DFT results

zinc aluminum telluride (Zn2AlTe4) (space group No. 111), nickel dopant on a zinc site (Ni_Zn), 1 in 8 | PET-OMat-S (machine-learned potential) | substitution energy 0.99 eV